[HSE06 hybrid DFT] MgO, Pt_Mg, charge 0, spin 1, about Oh symmetry, nucleus: Mg with 6 O at 2.10 to 2.12 Å, 2.99 Å from the atom with the most spin, mean of 12 alike (remark: the isotropic part lacks core polarization): principal value of A(²⁵Mg) with the lowest magnitude = 0.14 MHz, magnesium-25 hyperfine interaction along the principal axis of second-strongest coupling = 0.48 MHz, largest-magnitude ²⁵Mg A-tensor eigenvalue = 0.53 MHz